β-Si3N4 (P6_3/m, No. 176), +2% biaxial strain in the (0001) plane | PBEsol | mean electron effective mass 0.81 electron masses [experiment: Si3N4 (amorphous): electron mass 0.5 m_e (film, approximate value)]